Calculated properties

ZnKSb(11$\bar{2}$0) surface in P$\bar{6}$m2, 6.7 Å film by r2SCAN+SOC -> electron affinity χ 2.86 eV
Zr$_{2}$Y$_{4}$As$_{5}$P in Cm by r²SCAN -> theoretical density 5.759 g/cc, nearest-neighbor distance averaged over all atoms 2.795 Å, unit-cell parameter a 20.89 Å, cell parameter along the b axis 3.993 Å, c 6.913 Å, β (conventional cell) 109.3 °